DFT results

[transition-state theory on rev-vdW-DF2//r2SCAN+rVV10 (no better than guessing on published processes)] bare Mo(110) versus bare amorphous Al2O3, initial uptake of MoCl5 after the inhibitor (dimethylamino)trimethylsilane (100 Pa; a layer with a one-molecule gap in each cell wherever it stays, which leaves bare Al2O3 with none), p_precursor = 10 Pa (remark: this method missed its lab check on sticking probabilities; first steps on ideal surfaces, not a film's selectivity; one patch of a glass that a learned potential made; the limits are for a further step that takes 1 s or no time; this approach missed its lab check on selectivity; uptake on Mo(110) may be too high; uptake on bare Al2O3 may be too high): lower limit of log10 of the uptake rate on Mo(110) over that on bare Al2O3 (550 °C) = 0.0, upper limit of log10 of the uptake rate on Mo(110) over that on bare Al2O3 (550 °C) = 1.1
[rev-vdW-DF2] CH3N(C)CH2C(CH2)O(ads) → CH3N(C)CH2C(CH)O(ads) + H(ads) on the Ni(111) surface: C-H separation at the saddle point for the dissociating bond = 1.77 angstrom, absolute value of the transition-state imaginary frequency, frozen slab = 779 cm^-1, net Bader charge on the adsorbate in the activated complex = -0.90 e, ZPE(TS) − ZPE(reactant state) = -0.15 eV
[RPBE//rev-vdW-DF2] reaction CuO(dmap)* → CuO* + dmap* on Cu(111), dmap: 1-dimethylamino-2-propoxide (remark: this method puts whole depositions too far uphill): energy change of the surface reaction, each species adsorbed on its own = 0.76 eV
[HSE06] an O vacancy near the interface of amorphous HfO2 on amorphous InGaZn4O7, 4.3 Å into the amorphous HfO2 from interface 1, at a site bonded to 3 Hf (remark: one site in one model): net spin moment of the cell at charge +2 = 0.00 Bohr magnetons, minimum Hf–Hf distance across the vacancy (q = +2) = 3.52 angstrom
[RPBE on rescaled r2SCAN geometries] HfC [No. 225], neutral carbon vacancy (V_C), μ_C taken from the elemental phase (remark: not checked against measurements): formation enthalpy = 1.13 eV
[HSE06 on r2SCAN geometries] InGaZnO4 (R3m) with Al on 11.1% of the Zn sites (1.4×10²¹ cm⁻³), crystal with Ga and Zn in separate layers, periodic array of neutral dopants, at the undoped r2SCAN lattice, no spin-orbit coupling (remark: this method missed its lab check): calculated ΔE_g (undoped host, same electron density, jellium background) = -0.130 eV, shift of the absorption edge to higher energy in the dopant-free host with the same number of extra electrons in jellium = 1.257 eV, optical mass m_opt with the donors replaced by host atoms and jellium at the same free-electron count = 0.443 m_0, bare plasma energy of the jellium-doped host at the same electron density = 2.06 eV
[HSE06] O2 on Se's site in free-standing monolayer PdSe2 (pentagonal) (remark: the same atoms are lower as another defect; such values missed their lab check): trap level E_t − E_v (0/+) = -0.30 eV, trap depth E_c − E_t (0/+) = 2.52 eV, ε(+1/0) vs. vacuum = -6.28 eV
[ωB97M-V//ωB97X-D3(BJ)] gaseous ReO2Cl2, name: dichlorodioxorhenium: E(cation//cation) − E(cation//neutral) = -0.51 eV, energy change of the anion on relaxation from the neutral geometry = -0.39 eV
[RPBE] K solute atom in the Σ7 (321)/[-111] symmetric tilt GB in face-centred cubic Au, 1 solute atom per 0.95 nm² (remark: only its sign in r2SCAN was checked against measurements): solute-induced change in the work of separation per solute atom in the Rice-Wang model, solute staying where cleavage leaves it (negative = embrittling) = -1.31 eV
[transition-state theory on ωB97M-V//r2SCAN+rVV10] amorphous HfO2 surface with an OH density of 6.7 nm⁻², reaction O-H* + HfCp(OMe)3 → O-Hf(OMe)3* + CpH (HfCp(OMe)3 = (cyclopentadienyl)trimethoxohafnium) at a full inhibitor layer of bis(dimethylamino)dimethylsilane (bound by SiMe2(NMe2)2 + H* → SiC4H12N* + C2H7N; 1.7 per nm²), supercell area 1.19 nm², p_gas = 10 Pa (remark: not checked against measurements; one patch of a glass that a learned potential made; with estimated vibrations): common logarithm of the net per-site reaction rate in s⁻¹ at 150 °C, competition from other reactions ignored = -8.5, common logarithm of the net per-site reaction rate in s⁻¹ at 250 °C, competition from other reactions ignored = -8.4, common logarithm of the net per-site reaction rate in s⁻¹ at 350 °C, competition from other reactions ignored = -8.3
[r2SCAN+rVV10] pseudomorphic Ta/Ir(111) (remark: this method missed its lab check on wetting): formation energy per atom of monolayer 1 relative to the unstrained bulk metal (negative = wetting) = -0.06 eV, layer-resolved formation energy per atom, ML 2, relative to unstrained bulk metal = 0.22 eV, layer-resolved formation energy per atom, ML 3, relative to unstrained bulk metal = 0.44 eV, change in surface free energy from the first ML at 0 K, with the metal chemical potential set to the bulk metal = -0.14 J/m2, energy released per atom on forming the first monolayer from free gas-phase atoms (positive if exothermic) = 8.36 eV, energy change per atom on swapping the first monolayer with the substrate's outermost layer = -1.03 eV
[r2SCAN+rVV10 on rescaled rev-vdW-DF2 geometries] Si-terminated NbSi2(10-12) slab with As substituted at one Si site 0.4 Å below the surface (remark: the same calculation in rev-vdW-DF2 missed its lab check on pure metals): ΔE_sub (As from AsH3(g) − 3/2 H2(g), Si to Si(s)) = -1.58 eV, impurity segregation energy, E(this site) − E(same site type 4.1 Å deep) = -1.18 eV
[ωB97M-V//r2SCAN+rVV10] PF5 on α-cristobalite SiO2(101) with 4.9 single silanols per nm², coverage 0.61 per nm², reacted: split into POHF4 (with OH from the surface, unbound) and F (on Si), 1 P-F bond opened (remark: the same calculation in r2SCAN+rVV10 missed its lab check; other products may be lower): reactive chemisorption energy, gas-phase reference (negative = exothermic) = -1.07 eV
[optB88-vdW//rev-vdW-DF2] adsorbed CHCCHCCCHCO on Ru(10-11) (remark: the same calculation in rev-vdW-DF2 missed its lab check): formation energy relative to CH4(g), H2O(g) and H2(g) = 6.39 eV
[RPBE//r2SCAN+rVV10] Cl-doped monolayer MoS2, Cl substituting for S at 5.7 nm⁻², reaction S(surface) + 1/2 Cl2(g) → Cl(surface) + 1/2 S2(g), A = 1.40 nm² per surface cell (remark: not checked against measurements; a rebuilt layer, which a real surface needn't reach): avg. reaction energy, zero to current coverage = 1.53 eV
[PBE0-D3(BJ)] gas-phase reaction InMe2(OMe) → InMe(OMe) + Me (remark: not checked against measurements): BDE_298 = 250.3 kJ mol⁻¹, reaction entropy change at 298 K, 1 bar = 161 J/(mol K)
[PBEsol + Boltzmann transport with a constant relaxation time] Li2Ni12P7 [No. 174], at the r2SCAN equilibrium geometry (remark: the same calculation in r2SCAN missed its lab check on Hall coefficients for a constant mean free path; a component's sign depends on the scattering that is assumed; so anisotropic that a polycrystal's value can lie far from the mean): low-field Hall coefficient R_0 for H ∥ a at T = 295 K = 5.87 ×10⁻¹⁰ m³/C, ordinary weak-field Hall coefficient at 295 K with the field along the c axis (negative for electron-like carriers) = -3.05 ×10⁻¹⁰ m³/C, ordinary Hall effect (OHE) coefficient averaged over orientations at 295 K (weak field, negative for electrons) = 2.90 ×10⁻¹⁰ m³/C
[r2SCAN-D4//ωB97X-D3(BJ)] the gas-phase dissociative ionization e⁻ + TiCl(OMe) → TiCl + OCH3⁺ (rearranged) + 2 e⁻ (remark: not checked against measurements): 0 K thermochemical limit for the reaction = 12.12 eV
[LAK on r2SCAN geometries] In-Ga-Zn oxide (amorphous, 1:3:2 metal atomic ratio), O atom (bonded to 2 In and 1 Zn; 2.97 Å from the defect) at an O vacancy (charge 0; the missing O was bonded to 2 Ga and 1 Zn; nearest metals Ga at 1.5 Å, Ga at 1.8 Å, Zn at 2.7 Å, Ga at 3.4 Å and Zn at 3.5 Å) (remark: such values missed their lab check; a learned potential made the glass): electric quadrupole coupling constant C_Q of the O-17 nucleus = 4.11 MHz
[ωB97M-V/SMD//B3LYP-D4] first transition state in the aqueous cleavage of the Ga-P bond of Ga(OH)2(H2O)-PH2 (a cluster model of GaP) by acid hydrolysis with H3O⁺, 1 further explicit water, etchant at 1 mol/L, hydrolysis; at this point: H transfer: Wiberg bond index of the Ga–P bond to the leaving group = 0.80, charge of the central Ga in Knizia's intrinsic atomic orbital scheme = 1.20 e, IAO charge on the leaving P = 0.00 e
[r2SCAN-D4/SMD//B3LYP-D4] wet-etch step in which HF(aq) and H3O⁺(aq) together cleave the Si-O bond of SiF3-OB(OH)2 (model cluster for borosilicate glass), 3 additional explicit water molecules, 1 M preassociated etchant, associative pathway (remark: this method missed its lab check): complexation free energy at 25 °C (reactant complex minus separated reactants) = 29.0 kJ mol⁻¹, G_rel of the Si–F bond-forming, H-transfer transition state TS1 (25 °C, zero at separated reactants) = 42.2 kJ mol⁻¹, ΔG of the first intermediate (adduct) vs. separated reactants at 25 °C = 10.0 kJ mol⁻¹, Gibbs energy ΔG of the 2nd intermediate (addition complex) relative to the infinitely separated reactants at 25 °C = 15.2 kJ mol⁻¹, relative Gibbs energy of TS3 (Si-O scission, 25 °C, separated reactants = 0) = 22.4 kJ mol⁻¹, Gibbs free energy change from the separated reactants to the product complex at 25 °C = 14.2 kJ mol⁻¹
[transition-state theory on ωB97M-V//r2SCAN+rVV10] H-terminated Si(001)-(2×1) with rebonded SB steps, reaction Si2H6(g) + H* → Si2H5* + H2(g) (exchange with a surface group; the molecule's Si atom gives one of its own H atoms to the leaving group, and takes the surface's) at a surface Si atom that is rebonded to a step, lateral cell area of 4.73 nm² (remark: not checked against measurements): common logarithm of the rate constant in s⁻¹ for the adsorbed reactant to cross the barrier at 800 °C = 3.3, common logarithm of the rate constant in s⁻¹ for the adsorbed reactant to cross the barrier at 1000 °C = 5.0
[r2SCAN+rVV10] tetragonal (P42/nmc) Hf0.5Zr0.5O2 with Al on 12.5% of the cation sites, Ce on 6.25% of the cation sites and compensating vacancies on 3.12% of the O sites, stress-free, one quasi-random Hf13Zr13Al4Ce2O62 cell (remark: not checked against measurements; the tetragonal cell is distorted, and is tetragonal only on average): calculated band gap (counting any defect levels) = 2.37 eV
[r2SCAN] LiTaO3 [No. 161], LiNbO3 structure, (10-10) biaxial tension, equal in-plane strains, zero out-of-plane normal stress: elastic strain energy per atom under a biaxial strain of 0.8% = 1.1 meV per atom, elastic strain energy per atom under a biaxial strain of 2% = 7.5 meV per atom, elastic strain energy per atom under a biaxial strain of 4% = 29.0 meV per atom
[ωB97M-V//ωB97X-D3(BJ)] the gas-phase dissociative electron attachment e⁻ + Ru(EtCp)Me(CO)2 → RuMe(CO)2⁻ + EtCp (remark: not checked against measurements): 0 K thermochemical limit for the reaction = 2.46 eV
[r2SCAN] oxygen interstitial (O_i) in low-density amorphous InGaZnO4, density 4.75 g/cc, Fermi energy at the conduction band edge, ½O2 reference, site relaxing to an O–O peroxide dimer in the 0 charge state, with Ga at 1.91 Å and Zn at 2.03 Å on one end, Ga at 1.89 Å and Zn at 2.20 Å on the other (remark: a learned potential made the glass; not checked against measurements, and a related check on crystals missed; a single hole may be bound too weakly; one site in one model; a lower form of another sort isn't counted): E^f (q = -1) = 0.24 eV
[optB88-vdW//rev-vdW-DF2] P2(ads) → 2 P(ads) on Ir(211) (remark: not checked against measurements; a pose with a barely broken bond is lower): energy change of the surface reaction, each species adsorbed on its own = -1.42 eV
[PBE0-D3(BJ)//ωB97X-D3(BJ)] the gas-phase ion-pair formation e⁻ + SiH3(OiPr) → SiH3⁻ + OiPr⁺ (rearranged) + e⁻ (remark: not checked against measurements): 0 K thermochemical limit for the reaction = 8.81 eV
[rev-vdW-DF2] Al/Ir-terminated IrAl(110) with adsorbed Al(CH3)Cl: total net Bader charge summed over the adsorbate atoms = 0.55 e, change in work function due to adsorption of one adsorbate per 1.02 nm² = 0.02 eV, highest unscaled harmonic adsorbate frequency ω_max = 3007 cm^-1
[LAK with a full core hole on r2SCAN geometries] amorphous In-Ga-Zn oxide (In:Ga:Zn = 1:1:4), O atom (neighbours Ga at 1.87 Å (which has 4 O), Zn at 2.01 Å (5 O), Zn at 2.02 Å (4 O), Zn at 2.09 Å (4 O)), defect-free, quenched sample 3, 1 eV broadening, energy scale calibrated to ZnO's measured peak (remark: not checked against measurements; a learned potential made the glass): maximum cross-section σ_max of the 1st of 3 O K-edge absorption peaks = 1.24 Mb, oxygen K-edge photoabsorption cross section at peak 2 of 3 = 0.73 Mb, O K-edge XANES intensity at the top of peak 3 of 3 (as a cross section) = 0.50 Mb
[r2SCAN] Mg at the Σ3 (112)[1-10] symmetric tilt grain boundary in bcc Mo, one solute atom per 0.73 nm² (remark: not checked against measurements): segregation energy to the free surface, referenced to a substitutional solute in bulk Mo, without solute migration to another surface site after cleavage (negative favours segregation) = -1.44 eV
[ωB97M-V//PBE0-D3(BJ)] the gas-phase reaction CaCp2 + H2O → CaCp(OH) + CpH (remark: not checked against measurements; the saddle lies below the separated products; the barrier from the reactants' complex may be much higher): enthalpy of activation at 298 K (one step, relative to separated reactants) = 24.7 kJ mol⁻¹, Gibbs free energy of activation at 298 K and 1 bar (one step, relative to separated reactants) = 64 kJ mol⁻¹, Gibbs free energy of activation at 500 K and 1 bar (one step, relative to separated reactants) = 92 kJ mol⁻¹, Gibbs free energy of activation at 700 K and 1 bar (one step, relative to separated reactants) = 119 kJ mol⁻¹